Formula, Symmetry, Theory, Remark, Formation energy [eV per atom], experiment
niobium gallium fluoride (NbGaF3), No. 221, r²SCAN, "doubtful: a missing or small moment may come from starting with too little spin, or none", -1.7, -
calcium yttrium iron oxide (CaYFe2O5), No. 123, r²SCAN, -, -2.4, -
Ag3O4P, No. 62, r²SCAN, -, -1.2, Ag3O4P (P-43n): formation enthalpy = -988.31 kJ/mol
AsSc3Te5Y3, No. 8, LDA, doubtful: it includes the strain energy of another functional's geometry, -1.4, -
InAu2Sb3, Imm2, PBEsol, -, 0.0, -
rubidium gold carbide (RbAuC2), No. 131, PBEsol, -, 0.3, -
CsNa4LiBi2 intermetallic, No. 156, revTPSS, doubtful: it includes the strain energy of another functional's geometry, -0.4, -
hafnium titanium phosphide (Hf3TiP4), No. 13, MACE-MPA-0 (machine-learned potential), -, -1.2, -
Ru2Rh4Ni5 intermetallic, No. 2, PBEsol, -, 0.1, -
Co2GeNb2Si, No. 115, r²SCAN, -, -0.6, -
Ni2CuAl4 intermetallic, No. 160, MACE-MPA-0 (machine-learned potential), -, -0.2, -
YAu4Ag2 intermetallic, No. 139, LDA, -, -0.4, -